Calculated properties

P-3m1 Pt2Al3(01-12) with one adsorbed C atom per cell, lateral cell area of 151 Å² by PBEsol + Boltzmann transport (remark: the same calculation in r2SCAN missed its lab check on pure metals) → diffuseness 1 - p of electron scattering (share of drift momentum lost, 0 if specular) 0.854, added resistivity times thickness per surface of a thick film (averaged over current directions) 24.41 μΩ cm nm, added resistivity times thickness per surface of a thick film (current along [2-1-10]) 20.36 μΩ cm nm, added resistivity times thickness per surface of a thick film (current along [01-1-1]) 28.42 μΩ cm nm, diffuse-scattering cross-section per defect 51.1 Å², rise in resistivity times thickness over the clean surface's, scaled to one defect per nm² 14.59 μΩ cm nm
β-trisilicon tetranitride (space group P63/m), (C(Si)–O(i)) defect complex, most favourable atomic arrangement for each defect charge by HSE06 hybrid DFT (remark: not checked against measurements) → change in formation energy at a hydrostatic volume change of -1.5% (charge -2, Fermi level at the valence band top) 68 meV, change in formation energy at a hydrostatic volume change of +1.5% (charge -2, Fermi level at the valence band top) -87 meV, change in formation energy at -2% biaxial strain in the (001) plane (charge -2, Fermi level at the valence band top) 179 meV, change in formation energy at +2% biaxial strain in the (001) plane (charge -2, Fermi level at the valence band top) -320 meV, change in formation energy at -1% strain under uniaxial stress along [100] in the most favourable orientation (charge -2, Fermi level at the valence band top) -2 meV, change in formation energy at +1% strain under uniaxial stress along [100] in the most favourable orientation (charge -2, Fermi level at the valence band top) -102 meV
In2O3 (Ia-3) with Sc on 6.25% of the In sites (1.9×10²¹ cm⁻³), periodic array of neutral dopants, site beside 6 O, at the undoped r2SCAN lattice, site symmetry 2 by r2SCAN meta-GGA (remark: not checked against measurements; another form is close in energy, and other methods may prefer it) → linear lattice strain per dopant density -0.84 Å³, computed change in the band gap from the dopants' lattice strain alone 0.027 eV
diamond cubic elemental silicon (space group Fd-3m), C(Si) center, neutral charge state by HSE06 (partly with r2SCAN force constants) + T-matrix and Boltzmann transport (remark: the same calculation in r2SCAN missed its lab check) → lattice thermal conductivity at 300 K (1e17 defects/cm³) 174 W/(m K), lattice thermal conductivity at 300 K (1e18 defects/cm³) 173 W/(m K), lattice thermal conductivity at 300 K (1e19 defects/cm³) 164 W/(m K), lattice thermal conductivity at 300 K (1e20 defects/cm³) 126 W/(m K), lattice thermal conductivity at 300 K (1e21 defects/cm³) 70.4 W/(m K)